Within optB88-vdW on rev-vdW-DF2 geometries, an ordered monolayer of the thiol C6H6S (R-SH → RS* + ½ H2, R = phenyl) on clean Ni(111) (molecules packed at 3.85 per nm², 2 to a cell) (remark: not checked against measurements; noisy by about 0.05 eV) is found to have a work function of the uncoated surface of 5.39 eV.
Within optB88-vdW on rev-vdW-DF2 geometries, an ordered monolayer of the carboxylic acid C9H18O2 (R-COOH → RCOO* + ½ H2, R = octyl) on clean Ta-terminated θ-TaN(0001) (molecules packed at 5.38 per nm², 2 to a cell) (remark: not checked against measurements; noisy by about 0.05 eV) is found to have a work function of the uncoated surface of 5.27 eV.
Within r2SCAN+rVV10 on rev-vdW-DF2 geometries, an ordered monolayer of the sulfonic acid C12H26O3S (R-SO3H → RSO3* + ½ H2, R = dodecyl) on clean Ir(111) (molecules packed at 5.24 per nm², 1 to a cell) (remark: not checked against measurements) is found to have a work function of the uncoated surface of 5.64 eV.
An ordered monolayer of the sulfonic acid C8H18O3S (R-SO3H → RSO3* + ½ H2, R = octyl) on bare Al(111) (4.15 molecules per nm², 2 per cell) was studied in optB88-vdW on rev-vdW-DF2 geometries (remark: not checked against measurements; noisy by about 0.05 eV), where its work function of the uncoated surface equals 4.21 eV.
Within BEEF-vdW on rev-vdW-DF2 geometries, an ordered monolayer of the amine C6H7N (R-NH2 → RNH2*, R = phenyl) on clean Pd(111) (molecules packed at 5.09 per nm², 2 to a cell) (remark: not checked against measurements; r2SCAN+rVV10's magnetism here may be an artefact) is found to have a work function of the uncoated surface of 5.48 eV.
An ordered monolayer of the alcohol C8H18O (R-OH → RO* + ½ H2, R = octyl) on pristine TiN(100) (molecules packed at 4.48 per nm², 2 to a cell) was studied in optB88-vdW on rev-vdW-DF2 geometries (remark: not checked against measurements; noisy by about 0.05 eV), where its work function of the uncoated surface equals 3.18 eV.
Within rev-vdW-DF2, an ordered monolayer of the phosphonic acid C6H7O3P (R-PO(OH)2 → RPO3H* + ½ H2, R = phenyl) on clean Nb(110) (molecules packed at 5.21 per nm², 2 to a cell) (remark: not checked against measurements) is found to have a work function of the uncoated surface of 4.69 eV.
An ordered monolayer of the sulfonic acid C8H18O3S (R-SO3H → RSO3* + ½ H2, R = octyl) on bare Pt(111) (4.28 molecules per nm², 2 per cell) was studied in BEEF-vdW on rev-vdW-DF2 geometries (remark: not checked against measurements), where its work function of the uncoated surface equals 5.92 eV.
An ordered monolayer of the thiol C18H38S (R-SH → RS* + ½ H2, R = octadecyl) on clean Re(0001) (molecules packed at 3.81 per nm², 1 to a cell) was studied in optB88-vdW on rev-vdW-DF2 geometries (remark: not checked against measurements; noisy by about 0.05 eV), where its work function of the uncoated surface equals 5.26 eV.
Within BEEF-vdW on rev-vdW-DF2 geometries, an ordered monolayer of the phosphonic acid C4H11O3P (R-PO(OH)2 → RPO3* + H2, R = butyl) on pristine RuAl(110) (molecules packed at 3.19 per nm², 2 to a cell) (remark: not checked against measurements; r2SCAN+rVV10's magnetism here may be an artefact) is found to have a work function of the uncoated surface of 4.91 eV.
Within optB88-vdW on rev-vdW-DF2 geometries, an ordered monolayer of the thiol C6HF5S (R-SH → RS* + ½ H2, R = pentafluorophenyl) on clean Cu(100) (molecules packed at 3.94 per nm², 2 to a cell) (remark: not checked against measurements; noisy by about 0.05 eV) is found to have a work function of the uncoated surface of 4.86 eV.
An ordered monolayer of the phosphonic acid C6H6F9O3P (R-PO(OH)2 → RPO3H* + ½ H2, R = 1H,1H,2H,2H-perfluorohexyl) on bare Ag(111) (2.32 molecules per nm², 1 per cell) was studied in optB88-vdW on rev-vdW-DF2 geometries (remark: not checked against measurements; noisy by about 0.05 eV), where its work function of the uncoated surface equals 4.79 eV.
An ordered monolayer of the sulfonic acid C4H10O3S (R-SO3H → RSO3* + ½ H2, R = butyl) on clean Rh(111) (molecules packed at 4.02 per nm², 1 to a cell) was studied in optB88-vdW on rev-vdW-DF2 geometries (remark: not checked against measurements; noisy by about 0.05 eV), where its work function of the uncoated surface equals 5.45 eV.
Within r2SCAN+rVV10 on rev-vdW-DF2 geometries, an ordered monolayer of the sulfonic acid C12H26O3S (R-SO3H → RSO3* + H*, R = dodecyl, H* on a surface anion) on pristine RuO2(110) (molecules packed at 2.55 per nm², 1 to a cell) (remark: not checked against measurements; r2SCAN+rVV10's magnetism here may be an artefact) is found to have a work function of the uncoated surface of 5.60 eV.
An ordered monolayer of C6H6O (R-OH → RO* + ½ H2, R = phenyl) on clean W(110) (molecules packed at 4.04 per nm², 2 to a cell) was studied in rev-vdW-DF2 (remark: not checked against measurements), where its work function of the uncoated surface equals 5.07 eV.
Within optB88-vdW on rev-vdW-DF2 geometries, an ordered monolayer of the carboxylic acid C5H10O2 (R-COOH → RCOO* + ½ H2, R = butyl) on pristine ZrN(100) (molecules packed at 3.82 per nm², 2 to a cell) (remark: not checked against measurements; noisy by about 0.05 eV) is found to have a work function of the uncoated surface of 2.70 eV.